Simulation summary

crystal  system  method  remark  result
α-cristobalite SiO2 (101) with silanol number αOH = 4.9 nm⁻² (single silanols)  Mo atom (in C10H23MoN3; bonded to 3 N, and to O of the surface) of the adsorbed product of the step O-Mo(NtBu)2(NMe2)* + O → O-Mo(NtBu)2(NMeCH2)* + OH (earlier: Mo(NtBu)2(NMe2)2 binds at O-H and loses NMe2 as HNMe2), surface concentration Γ = 0.61 nm⁻²  HSE06 ΔSCF on r²SCAN+rVV10 geometries  not checked against measurements; the product may have lower forms; about the mean of a spin-split line; less sure for a transition metal in a compound  core-level Mo 3d5/2 binding-energy shift (relative to Mo bonded to 4 N in gaseous Mo(NtBu)2(NMe2)2) 0.22 eV
Ru(0001), with a quarter layer of O in hcp hollows (2×2)  O atom (in C5O5W; bonded to C; one of 3 alike) of reacted W(CO)6 (split into C5O5W (on Ru) and CO (on Ru)), coverage 0.99 per nm²  r²SCAN+rVV10  other products may be lower  O-C bond distance 1.14 Å; height above the topmost non-hydrogen atom of the adsorbate-free surface 3.1 Å
amorphous phase of InGaZnO4 (270 K/ps quench)  Zn atom (neighbours O at 1.83, 1.86 and 2.00 Å; nearest metal Ga at 3.02 Å; 4.0 Å from the defect) at an O vacancy (charge +1; the missing O was bonded to 1 Ga and 2 Zn; nearest metals Ga at 1.6 Å, Zn at 2.0 Å, Zn at 2.4 Å, Ga at 2.7 Å and Ga at 2.7 Å)  DFT-r2SCAN  a learned potential made the glass; this form is never the stable one in HSE06  s-channel spin population in the atom's projector augmented-wave sphere 0.005 electrons; p-orbital spin population in the atom's PAW sphere 0.002 electrons; spin-up minus spin-down d occupation in the atom's PAW sphere 0.000 electrons
H–Si(110) (one Si–H bond per surface Si)  band of the umbrella of CH3 bonded to Si (3 modes per cell) at the reacting site after the step Si-H* + SiMe3(NMe2) → Si-SiMe3* + HNMe2, lateral cell size 1.3 nm²  DFT-PBEsol  not checked against measurements; the product may have lower forms  IR band intensity per simulation cell (electric field along the surface normal) 5.3 km/mol
monoclinic hafnium dioxide  interstitial C atom, N↑ − N↓ equivalent to 0 μB at q = +2 and 1 μB at q = +1  DD-r²SCAN + one-dimensional multiphonon theory with HSE06 coupling  from an extrapolated curve; other routes probably dominate; depends on where the coupling is taken; such values missed their lab check badly, and real capture can be far faster  σn(T = 300 K) for direct multiphonon capture of an electron at a defect of charge +2 4e-18 cm²